[DFT-PBEsol] P2PdRhSr (space group I-4m2): mean atomic volume = 16.6 Å3/atom
[DFT-PBEsol] Sn3CuO4, P substituting for O (next to 4 Sn) in a sheet, 1 in 16: substitutional energy = 5.01 eV